Formula & Case & Functional & Remark & log10 relative uptake rate of Cu(111) with respect to the fluorinated surface of Al$_2$O$_3$ at 150 °C & log10 relative uptake rate of Cu(111) with respect to the fluorinated surface of Al$_2$O$_3$ at 250 °C & log10 relative uptake rate of Cu(111) with respect to the fluorinated surface of Al$_2$O$_3$ at 350 °C \\
\hline
uncovered Cu(111) versus amorphous Al$_2$O$_3$ with a surface density of 7.2 F per nm² & initial uptake of tetrakis(ethylmethylamido)hafnium with no inhibitor, precursor at 10 Pa & transition-state theory on r2SCAN+rVV10 (no better than guessing on published processes) & this method missed its lab check on sticking probabilities; first steps on ideal surfaces, not a film's selectivity; one patch of a glass that a learned potential made; the slab has a lower form; this approach missed its lab check on selectivity; uptake on Cu(111) may be too high; uptake on fluorinated Al2O3 may be too high & 0.0 & 0.0 & 0.0 \\